{"compound": "reaction RuF* → Ru* + F* on Ru(0001) precovered with 7.9 SiF per nm²", "system": "supercell area of 1.02 nm²", "method": "r2SCAN+rVV10//rev-vdW-DF2", "remark": "the same calculation in rev-vdW-DF2 missed its lab check on clean surfaces' barriers; the layer has a lower arrangement that the search missed; the barrier may be too high, as the path starts above the reactants' lowest state; counts from the reactant's rearranged layer; the top may be too high, as its layer is in a higher form than the reactant's; the search may have missed a lower arrangement of the layer; a lower path, on which other bonds change too, may exist", "transition-state energy relative to the separately adsorbed products [eV]": 1.79, "transition-state energy relative to that on the clean surface, both referenced to the gas phase [eV]": 1.27}
{"compound": "reaction H2* + F* → HF* + H* on Mo(110) precovered with 7.1 F per nm²", "system": "supercell area of 1.12 nm²", "method": "RPBE//rev-vdW-DF2", "remark": "the layer rearranges into a higher form than its reference, and a lower one may exist; an adsorbed state may be short-lived", "transition-state energy relative to the separately adsorbed products [eV]": 0.49}
{"compound": "the reaction O3* → O2* + O* on Rh(111) precovered with 6.0 Cl per nm²", "system": "1.01 nm² cell", "method": "rev-vdW-DF2", "remark": "this method missed its lab check on clean surfaces' barriers; the saddle has no imaginary mode on a rigid slab; the saddle is mainly another motion than the bond's breaking", "transition-state energy relative to the separately adsorbed products [eV]": 2.17, "E_a,app (from the gas-phase reactant) [eV]": -2.06}
{"compound": "decomposition of adsorbed MoO2 to adsorbed MoO and adsorbed O on silicon-terminated tetragonal MoSi2(112) with 12.1 preadsorbed oxygen atoms per square nanometer", "system": "supercell area of 1.24 nm²", "method": "r2SCAN+rVV10//rev-vdW-DF2", "remark": "the same calculation in rev-vdW-DF2 missed its lab check on clean surfaces' barriers; the surface itself rearranges; the layer rearranges into a higher form than its reference, and a lower one may exist; an adsorbed atom has sunk below the surface; the layer has a lower arrangement that the search missed; may include a further rebuilding of the surface; the products may have a lower form, or attract", "transition-state energy relative to the separately adsorbed products [eV]": 1.14}
{"compound": "elementary step SiH2* → SiH* + H* on CoSi(100) (Co/Si termination, Si precoverage 12.8 nm⁻²)", "system": "supercell area of 1.17 nm²", "method": "RPBE//rev-vdW-DF2", "remark": "the surface itself rearranges; the layer rearranges into a higher form than its reference, and a lower one may exist", "transition-state energy relative to the separately adsorbed products [eV]": 0.55}
{"compound": "decomposition of adsorbed Si2H6 to adsorbed SiH3SiH2 and adsorbed H on silicon-terminated C54 TiSi2(111) with 8.8 preadsorbed bromine atoms per square nanometer", "system": "supercell area of 1.36 nm²", "method": "RPBE//rev-vdW-DF2", "remark": "the surface itself rearranges; the layer rearranges into a higher form than its reference, and a lower one may exist; an adsorbed state may be short-lived; the layer has a lower arrangement that the search missed; the search may have missed a lower arrangement of the layer; may include a further rebuilding of the surface; the layer is metastable", "transition-state energy relative to the separately adsorbed products [eV]": 0.91}